Formula; Symmetry; System; Functional; Remark; Result
gas-phase reaction SiCl(CH3)3 + Si(NH2)4 → Si(CH3)3(NHSi(NH2)3) + HCl; -; "second reactant: a molecular model of an amino group; surface modeled: silicon nitride"; r2SCAN-D4//ωB97X-D3(BJ); not checked against measurements; singlet TS enthalpy at 298 K with respect to the isolated reactants (step 2 of 2) -6.1 kJ mol⁻¹
amorphous Ga-Zn oxide (Ga:Zn = 1:1); -; "Ga atom (with a share of the trapped electrons; neighbours O at 1.82, 1.87 and 1.99 Å; nearest metal Zn at 2.62 Å; 1.5 Å from the defect) at an O vacancy holding one H (charge -1; as H on metal; the missing O was bonded to 1 Ga and 3 Zn; nearest metals Ga at 1.5 Å, Zn at 1.7 Å, Zn at 1.8 Å, Zn at 2.0 Å and Ga at 3.3 Å)"; r2SCAN meta-GGA; "such values missed their lab check; a learned potential made the glass; metals trap two of the electrons, and in HSE06 such forms are almost never as stable as charge +1"; "C_Q(⁷¹Ga) 25.8 MHz; EFG asymmetry parameter η 0.29"
gas-phase dissociation nBuSH⁻ (in loosely held pieces) → CH3CH2CH2CH2S + H⁻; -; parent molecule: 1-butanethiol; ωB97M-V//ωB97X-D3(BJ); "not checked against measurements; the ion is at best metastable"; E_diss at 0 K 2.30 eV
the MnP-type NiSi(010) / about 10 Å of melt-quenched TaN / MnP-type NiSi(010) junction; -; the lowest in energy of 3 small samples, listed from the bottom up, close-packed rows parallel; r2SCAN meta-GGA; "this method missed its lab check; a learned potential made the glass"; "rigid W_sep at the weakest rigid cut 3.51 J/m²; relaxed work of separation at the weakest rigid cut 2.53 J/m²; rigid work of separation (between the lower NiSi and the TaN) 4.11 J/m²; rigid work of separation (between the TaN and the upper NiSi) 3.51 J/m²"
monoclinic hafnia; -; Sn_Hf, charge -2, atom: O with 2 Hf at 1.98 to 2.07 Å and 1 Sn at 2.16 Å, 2.2 Å from the defect; HSE06 ΔSCF on r2SCAN geometries; such values missed their lab check; "O 1s core-level shift relative to the same site in the perfect crystal -0.91 eV; O 1s XPS chemical shift vs. the mean of all oxygen sites in the defect-free crystal -1.17 eV"
the reaction Al(N(CH3)2)3* + CuI* → Al(N(CH3)2)3I* + Cu* on Al-terminated θ-CuAl2(001); -; -; r2SCAN+rVV10//rev-vdW-DF2; "the same calculation in rev-vdW-DF2 missed its lab check; the saddle is only one stage's, and another may be higher; DFT didn't follow the whole path"; E_act vs. separately adsorbed reactants 1.52 eV
the reaction Cu(dmap)* + H* → Cu* + Hdmap* on Cu(111); -; Hdmap: 1-dimethylamino-2-propanol, dmap: 1-dimethylamino-2-propoxide; harmonic transition-state theory on optB88-vdW//rev-vdW-DF2; "the same calculation in rev-vdW-DF2 missed its lab check on barriers; the saddle is only one stage's, and another may be higher; DFT didn't follow the whole path"; "log10 k_fwd (s⁻¹ per site, unit coverages) at 200 °C 5.0; log10 k_fwd (s⁻¹ per site, unit coverages) at 300 °C 6.5; log10 k_fwd (s⁻¹ per site, unit coverages) at 400 °C 7.6; log10(k_rev/s⁻¹) at 300 °C, per site at unit coverages 10.9"
B-tantala; C2/c; Br_O, occupying the 4e lattice site, which has 2 tantalum nearest neighbours at 1.91 Å on average, with atoms exchanged with the pure elemental phases; rev-vdW-DF2 with HSE06 band edges; not checked against measurements; "midgap formation energy 3.42 eV; lowest-formation-energy charge state at midgap 1 e"
amorphous InGaZnO4 of low density (5.53 g/cm³); -; "O atom (neighbours Zn at 1.83 Å (which has 3 O), Ga at 1.84 Å (4 O), In at 2.15 Å (6 O); 3.07 Å from the defect) at an O vacancy (charge +2; the missing O was bonded to 1 Ga and 3 Zn; nearest metals Ga at 2.3 Å, Zn at 2.6 Å, Zn at 3.1 Å, Zn at 3.5 Å and Ga at 3.6 Å)"; HSE06 ΔSCF on r2SCAN geometries; "not checked against measurements; a learned potential made the glass; without the cell's charged background, about 0.2 eV higher per unit of positive charge"; core-electron binding energy shift ΔCEBE of O 1s from the O mean in the defect-free film -0.15 eV
V_O centre in the near-interface region of Al2O3 on cation-terminated In0.5Ga0.5As(001); -; 5.8 Å into the amorphous Al2O3 from interface 2, the lower cation-terminated (001) face of In0.5Ga0.5As against Al2O3, at a site bonded to 3 Al; HSE06 hybrid DFT; "one site in one model; a metastable level; not converged with the cell's size; this method missed its lab check"; "thermodynamic charge-state transition energy (+1/0) from the valence band top of In0.5Ga0.5As 0.49 eV; conduction band minimum of In0.5Ga0.5As minus the (+1/0) charge transition level 0.03 eV; Et − Ev (+1/0), a-Al2O3 2.67 eV; CTL (+1/0) depth below the a-Al2O3 CBM 2.77 eV"
freestanding (110)-oriented monoclinic Hf0.5Zr0.5O2 (P21/c) thin film with a thickness of 8 cation layers; -; alternate-plane Hf/Zr ordering, ε_biaxial = -3%, bare surfaces; r2SCAN on r2SCAN+rVV10 geometries; not checked against measurements; "specific surface energy (mean of both faces, relative to the equally strained crystal) 1.74 J/m²; formation energy from unstrained monoclinic (P21/c) bulk 573.1 meV per cation; ΔE_bulk of the parent crystal at the same strain vs. the strain-free m-phase (P21/c) 85.1 meV per cation; size of the vacuum-level shift from one face to the other 0.06 eV"
CH3C(O)OOH + SiF3(GeH3) reaction yielding CH3COOH + SiF3(OGeH3) in water; -; 1 mol dm⁻³ in pure water, undissociated forms, no explicit solvent; LC-ωPBE-D3(BJ)/SMD//B3LYP-D4; checked against only a few measurements; ΔG of reaction (25 °C) -466.1 kJ mol⁻¹
tetragonal (P42/nmc) HfO2:Al with Al at a cation-site fraction of 12.5% and compensating V_O at an O-site fraction of 3.12%; -; epitaxially strained to the (001) plane of the polar phase at 0% biaxial strain, in its own lowest-energy orientation, single Hf28Al4O62 SQS; r2SCAN+rVV10; the tetragonal cell is distorted, and is tetragonal only on average; "average transverse effective charge Z*T of Al 3.11 e; average transverse effective charge Z*T of Hf 5.10 e; average transverse effective charge Z*T of O -2.50 e"
C2/m β-Ga2O3 with 2.78% Br-for-O substitution (1.6×10²¹ dopants per cm³); -; periodic array of neutral dopants, site beside 3 Ga (1 of them tetrahedral), at the undoped r2SCAN lattice, no spin-orbit coupling; r2SCAN meta-GGA; "the same calculation in HSE06 missed its lab check; forms that distort the whole host were lower"; "increase in the optical gap ΔEg,opt (undoped host, rigid bands, equal electron density) 1.370 eV; m*_opt (undoped host, rigid bands, same electron concentration) 0.485 m_0; unscreened plasma energy Ep for an equal density of conduction electrons in the frozen band structure of the undoped crystal 2.12 eV"
aqueous [Cd(OH)4]²⁻; -; tetrahedral, singlet; B3LYP-D4/C-PCM with no outer waters; a structure keeps a stray imaginary mode; largest harmonic wavenumber 3804 1/cm
gaseous MoO(OtBu); -; name: (tert-butoxo)oxomolybdenum; ωB97M-V//ωB97X-D3(BJ); not checked against measurements; AIE 7.40 eV
gaseous WO(OMe); -; name: methoxooxotungsten; r2SCAN-D4//ωB97X-D3(BJ); the doublet is spin-contaminated, so the true gap may differ much; ΔE_elec (doublet − quartet) 0.26 eV
bare m-ZrO2(-111) surface; -; ligand transfer O* + NbCl5 → O-NbCl4* + Cl*, which hands Cl to a top Zr atom (originally bonded to 6 O), 1.33 nm² slab cell; RPBE//r2SCAN+rVV10; "not checked against measurements; the ligand ends on another atom"; best-site reaction energy, ΔEr, with the separated reactants as the zero of energy -1.18 eV
amorphous In-Ga-Zn-O (In:Ga:Zn = 2:1:2); -; O atom (neighbours Zn at 1.89 Å (which has 4 O), Zn at 2.00 Å (4 O), In at 2.06 Å (6 O), Zn at 2.22 Å (5 O)), defect-free, quenched sample 4, rearranged to a lower-energy structure, broadened by 1 eV, energy axis aligned to the experimental ZnO peak; r2SCAN with half a core hole; "such values missed their lab check; a learned potential made the glass"; "oxygen K-edge XAS onset (0.25 Mb cross-section threshold) 531.81 eV; centroid energy of the O K-edge absorption spectrum between 528 and 548 eV 538.68 eV; O K-edge NEXAFS peak position (1st of 2) 535.3 eV; energy of the 2nd of 2 maxima in the oxygen K-edge X-ray absorption spectrum 540.0 eV"
the CsCl-type RuAl(110) / 4 atomic planes of rock-salt TiN(001) / CsCl-type RuAl(110) junction; -; listed from the bottom up, matched at 7:10:7 surface cells, strained by up to 0.9%, each crystal's close-packed rows turned from the last one's by 9° then 9°; r2SCAN meta-GGA; "an idealized interface; a lower structure may exist"; "net Bader charge per unit area on the bottom RuAl layer -1.2 e/nm²; net sheet charge density of the TiN (Bader partitioning) 2.8 e/nm²; Bader-partitioned net charge per unit area of the upper RuAl -1.5 e/nm²"
the reaction Ru(PhEt)(chd)* → Ru(cyclo[C(CHCH3)CHCHCHCHCH])(chd)* + H* on Ru(0001) precovered with 0.6 PhEt per nm²; -; 1.59 nm² cell, PhEt: ethylbenzene, chd: 1,3-cyclohexadiene; optB88-vdW//rev-vdW-DF2; "the same calculation in rev-vdW-DF2 missed its lab check on clean surfaces' barriers; any barrier to entering the layer is left out"; transition-state level on the energy profile, with the gas-phase reactant as zero -1.22 eV
lone copper adatom on a pseudomorphic Ta monolayer film on Mo(110); -; -; DFT (PBEsol); "not checked against measurements; the added element's arrangement is assumed"; lowest hopping diffusion barrier 0.298 eV
amorphous In-Ga-Zn-O (In:Ga:Zn = 1:2:1); -; "H atom (of a hydroxyl; nearest O at 1.003 and 1.60 Å; its O has Ga at 1.89 Å (which has 4 O), In at 2.31 Å (6 O)) at interstitial H (charge -1; as a hydroxyl; nearest metals Ga at 2.3 Å, In at 2.5 Å, Ga at 2.6 Å, In at 2.8 Å and Ga at 2.9 Å)"; LAK on r2SCAN geometries; "such values missed their lab check, which had only other elements; a learned potential made the glass; it may ionize in a larger cell; metals trap two of the electrons, and in HSE06 such forms are almost never as stable as charge +1; includes a lasting rearrangement of the glass"; "²H QCC (C_Q) 0.178 MHz; EFG asymmetry parameter η 0.18"
N on O's site in amorphous In-Zn oxide (In:Zn = 1:5); -; at an O site originally bonded to Zn at 1.93 Å, Zn at 1.99 Å, Zn at 2.04 Å, Zn at 2.07 Å; HSE06 hybrid DFT; "a learned potential made the glass; not checked against measurements, and a related check on crystals missed; one site in one model"; (+1/−1) transition level above the valence band 1.70 eV